* isolated neutral Te–Cs diatomic system, lowest electronic state found, relative to the separate atoms: scalar-relativistic PBE0 (remark: not checked against measurements) interaction potential at an internuclear distance of 1.4 Å 78.41 eV, interaction potential at an internuclear distance of 1.5 Å 55.54 eV, interaction potential at an internuclear distance of 1.6 Å 39.11 eV, interaction potential at an internuclear distance of 1.8 Å 19.31 eV, interaction potential at an internuclear distance of 2 Å 9.000 eV, interaction potential at an internuclear distance of 2.2 Å 3.460 eV
* isolated neutral Ni–Sb diatomic system, lowest electronic state found, relative to the separate atoms: scalar-relativistic CCSD(T) (remark: not checked against measurements) interaction potential at an internuclear distance of 0.7 Å 661.9 eV, interaction potential at an internuclear distance of 0.8 Å 405.8 eV, interaction potential at an internuclear distance of 0.9 Å 255.6 eV, interaction potential at an internuclear distance of 1 Å 159.9 eV, interaction potential at an internuclear distance of 1.1 Å 98.97 eV, interaction potential at an internuclear distance of 1.2 Å 61.44 eV
* an isolated pair of neutral Ga atoms, lowest electronic state found, relative to the separate atoms: scalar-relativistic r2SCAN (remark: not checked against measurements) interaction potential at an internuclear distance of 0.6 Å 834.9 eV, interaction potential at an internuclear distance of 0.7 Å 483.3 eV, interaction potential at an internuclear distance of 0.8 Å 290.6 eV, interaction potential at an internuclear distance of 0.9 Å 171.3 eV, interaction potential at an internuclear distance of 1 Å 101.9 eV, interaction potential at an internuclear distance of 1.1 Å 62.26 eV
* isolated neutral Ga–I diatomic system, lowest electronic state found, relative to the separate atoms: scalar-relativistic r2SCAN (remark: not checked against measurements) interaction potential at an internuclear distance of 1.3 Å 48.79 eV, interaction potential at an internuclear distance of 1.4 Å 31.92 eV, interaction potential at an internuclear distance of 1.5 Å 20.48 eV, interaction potential at an internuclear distance of 1.6 Å 12.61 eV, interaction potential at an internuclear distance of 1.8 Å 3.393 eV, interaction potential at an internuclear distance of 2 Å -0.965 eV
* isolated neutral Sr–Te diatomic system, lowest electronic state found, relative to the separate atoms: scalar-relativistic LDA (remark: not checked against measurements) interaction potential at an internuclear distance of 0.7 Å 987.8 eV, interaction potential at an internuclear distance of 0.8 Å 596.5 eV, interaction potential at an internuclear distance of 0.9 Å 374.8 eV, interaction potential at an internuclear distance of 1 Å 246.1 eV, interaction potential at an internuclear distance of 1.1 Å 166.8 eV, interaction potential at an internuclear distance of 1.2 Å 114.9 eV
* isolated neutral Ti–Lu diatomic system, lowest electronic state found, relative to the separate atoms: scalar-relativistic PBE0 (remark: not checked against measurements) interaction potential at an internuclear distance of 1.3 Å 32.26 eV, interaction potential at an internuclear distance of 1.4 Å 20.26 eV, interaction potential at an internuclear distance of 1.5 Å 12.55 eV, interaction potential at an internuclear distance of 1.6 Å 7.500 eV, interaction potential at an internuclear distance of 1.8 Å 2.486 eV, interaction potential at an internuclear distance of 2 Å 0.510 eV
* isolated neutral V–La diatomic system, lowest electronic state found, relative to the separate atoms: scalar-relativistic LDA (remark: not checked against measurements) interaction potential at an internuclear distance of 0.7 Å 615.9 eV, interaction potential at an internuclear distance of 0.8 Å 381.3 eV, interaction potential at an internuclear distance of 0.9 Å 236.2 eV, interaction potential at an internuclear distance of 1 Å 144.2 eV, interaction potential at an internuclear distance of 1.1 Å 89.85 eV, interaction potential at an internuclear distance of 1.2 Å 56.60 eV
* an isolated pair of neutral He and O atoms, lowest electronic state found, relative to the separate atoms: scalar-relativistic r2SCAN (remark: not checked against measurements) interaction potential at an internuclear distance of 0.25 Å 274.7 eV, interaction potential at an internuclear distance of 0.3 Å 178.2 eV, interaction potential at an internuclear distance of 0.35 Å 117.8 eV, interaction potential at an internuclear distance of 0.4 Å 78.89 eV, interaction potential at an internuclear distance of 0.45 Å 53.37 eV, interaction potential at an internuclear distance of 0.5 Å 36.42 eV